- c-silicon, complex of substitutional sulfur and an oxygen interstitial, charge +1, spin 1/2, about C1 symmetry, nucleus: Si with 3 Si at 2.31 to 2.32 Å, with the most spin: r2SCAN on HSE06 geometries (remark: the isotropic part lacks core polarization) isotropic ²⁹Si hyperfine coupling a -207 MHz, axial ²⁹Si hyperfine coupling b (A∥ = a + 2b) -51.7 MHz
- the gas-phase ion-pair formation e⁻ + BCl(NH2)2 → BCl(NH2)⁺ + NH2⁻ + e⁻: ωB97M-V//ωB97X-D3(BJ) (remark: not checked against measurements) thermochemical threshold energy at 0 K 11.60 eV